First-principles data

crystal & symmetry & system & theory & remark & result \\
\hline
tin nitride & P6$_{3}$/m & p = 20 GPa, P63 before relaxation & DFT-PBEsol & - & relative enthalpy ΔH vs. the P63/m polymorph -135.6 meV/atom \\
SnReS2Se2 & P3m1 & +1.5% biaxial strain in the (0001) plane, other dimensions held & PBE+D3(BJ) & - & mean NN distance 2.561 Å; shortest Se nearest-neighbour distance 2.562 Å; maximum first-shell bond length around selenium 2.714 Å \\
Si$_{4}$GeC$_{3}$ & Cm & uniaxial [010] strain of -0.75% & DFT-PBE & - & near-Fermi-level density of states (DOS, window half-width ≈ 0.2 eV) 0.144 states/eV per atom; uniaxial stress (+ tensile, − compressive) -2.201 GPa \\
WSnTe$_{4}$ & P-6m2 & - & PET-MAD-S 1.6 (machine-learned potential) & doubtful: it includes the strain energy of another functional's geometry & formation energy from the elements 0.08 eV/atom \\
Sc3Si2N3O4 & I-4m2 & - & DFT-r2SCAN & - & calculated bandgap 1.80 eV \\
Fe$_{3}$MoLi$_{4}$P$_{4}$ & Amm2 & - & DFT-PBE & - & a-axis length 3.679 Å; lattice constant b 7.499 Å; c 12.27 Å; mass density 4.072 g/cm³; mean NN distance 2.383 Å; shortest P nearest-neighbour distance 2.225 Å \\
W$_{2}$Nb$_{2}$C$_{3}$N & Fmm2 & - & DFT-PBE & - & calculated bandgap 0.00 eV \\
Ba$_{3}$Si$_{6}$N$_{2}$O$_{12}$ & P-3 & - & PET-MAD-S 1.6 (machine-learned potential) & - & cell volume per atom 13.8 Å³ per atom \\